Relaxed structures from a DFT study of Ru(dmbd)(CO)3 adsorbed on Ru(10-15)

They can include metastable forms and reference structures, such as a clean host or a free molecule. Learned potentials proposed many of the starting structures, and made any amorphous part.

A slab (C9H10O3Ru101), relaxed in rev-vdW-DF2 with the first 50 atoms held:
123
Lattice="14.2115 0 0 -6.4626 11.9131 0 0 0 25" pbc="T T F"
Ru 7.378 0.919 6
Ru 6.086 3.301 6
Ru 4.793 5.684 6
Ru 3.501 8.067 6
Ru 2.208 10.449 6
Ru 0.273 0.148 6.134
Ru -1.02 2.53 6.134
Ru -2.312 4.913 6.134
Ru -3.605 7.296 6.134
Ru -4.897 9.678 6.134
Ru 4.793 1.058 6.803
Ru 3.501 3.441 6.803
Ru 2.208 5.824 6.803
Ru 0.916 8.206 6.803
Ru -0.377 10.589 6.803
Ru 11.899 0.287 6.937
Ru 10.607 2.67 6.937
Ru 9.314 5.053 6.937
Ru 8.022 7.435 6.937
Ru 6.729 9.818 6.937
Ru 2.208 1.198 7.607
Ru 0.916 3.581 7.607
Ru -0.377 5.963 7.607
Ru -1.669 8.346 7.607
Ru -2.962 10.729 7.607
Ru 9.314 0.427 7.741
Ru 8.022 2.81 7.741
Ru 6.729 5.192 7.741
Ru 5.437 7.575 7.741
Ru 4.144 9.957 7.741
Ru -0.377 1.338 8.411
Ru -1.669 3.72 8.411
Ru -2.962 6.103 8.411
Ru -4.254 8.485 8.411
Ru -5.547 10.868 8.411
Ru 6.729 0.567 8.544
Ru 5.437 2.949 8.544
Ru 4.144 5.332 8.544
Ru 2.852 7.714 8.544
Ru 1.559 10.097 8.544
Ru 11.25 1.477 9.214
Ru 9.957 3.86 9.214
Ru 8.665 6.242 9.214
Ru 7.372 8.625 9.214
Ru 6.08 11.008 9.214
Ru 4.144 0.706 9.348
Ru 2.852 3.089 9.348
Ru 1.559 5.471 9.348
Ru 0.267 7.854 9.348
Ru -1.026 10.237 9.348
Ru 8.664 1.622 10.008
Ru 7.378 4.014 10.021
Ru 6.085 6.388 10.027
Ru 4.784 8.774 10.007
Ru 3.495 11.156 10.009
Ru 1.568 0.853 10.111
Ru 0.28 3.23 10.118
Ru -1.02 5.614 10.116
Ru -2.31 7.992 10.113
Ru -3.6 10.375 10.126
Ru 6.075 1.745 10.802
Ru 4.785 4.141 10.813
Ru 3.493 6.518 10.807
Ru 2.198 8.908 10.8
Ru 0.915 11.29 10.795
Ru 11.885 3.353 10.925
Ru 13.173 0.969 10.957
Ru 10.585 5.746 10.97
Ru 9.294 8.109 10.953
Ru 8.011 10.516 10.95
Ru 2.18 4.267 11.643
Ru 0.894 6.646 11.644
Ru -0.4 9.033 11.643
Ru -1.703 11.416 11.645
Ru 10.579 1.125 11.735
Ru 3.468 1.894 11.651
Ru 9.317 3.491 11.702
Ru 6.681 8.332 11.703
Ru 5.393 10.663 11.707
Ru 7.996 5.88 11.833
Ru 0.86 1.989 12.345
Ru -0.416 4.397 12.326
Ru -1.659 6.796 12.312
Ru -2.946 9.176 12.326
Ru -4.285 11.586 12.332
Ru 7.969 1.215 12.473
Ru 6.681 3.569 12.515
Ru 5.343 6.031 12.535
Ru 4.068 8.4 12.473
Ru 2.801 10.774 12.474
Ru 12.576 2.229 13.09
Ru 11.347 4.58 13.124
Ru 8.761 9.39 13.092
Ru 7.402 11.722 13.138
Ru 5.453 1.397 13.242
Ru 4.143 3.796 13.243
Ru 2.857 6.197 13.245
Ru 10.037 6.975 13.238
Ru 1.593 8.588 13.238
Ru 0.302 10.955 13.232
C 7.576 5.325 13.806
Ru 7.261 7.299 14.108
C 7.139 9.34 14.313
O 7.585 4.272 14.446
O 6.655 10.322 14.855
C 10.595 5.591 14.973
H -1.323 6.94 15.049
H -2.659 5.019 15.157
C 5.71 7.017 15.16
H 9.726 5.039 15.344
C -3.469 7.002 15.315
H -1.952 8.583 15.269
H -3.753 9.765 15.53
C -2.08 7.538 15.584
C 9.597 7.755 15.747
O 4.885 6.901 15.969
C 8.321 7.164 16.065
C -4.402 9.181 16.198
H 8.317 6.095 16.295
H 8.858 9.713 16.317
H -1.856 7.477 16.665
H 7.738 7.746 16.785
H -3.914 9.156 17.19
